Compound & Case & Method & Remark & Arrhenius activation energy for molecular desorption (250 °C) [eV] & log10 of the molecular desorption rate constant in s⁻¹ at 150 °C & log10 of the molecular desorption rate constant in s⁻¹ at 250 °C & log10 of the molecular desorption rate constant in s⁻¹ at 350 °C \\
\hline
amorphous SiO2 with 4.1 OH per nm² & (1,3-cyclohexadiene)(p-cymene)ruthenium adsorbed on a full inhibitor layer of bis(dimethylamino)dimethylsilane (bound by SiMe2(NMe2)2 + H* → SiC4H12N* + C2H7N; 2.1 per nm²), 1.45 nm² cell & transition-state theory on HSE06-D3(BJ)//r²SCAN+rVV10 & not checked against measurements; one patch of a glass that a learned potential made; the slab has a lower form; with estimated vibrations & 0.74 & 10.1 & 11.8 & 12.9 \\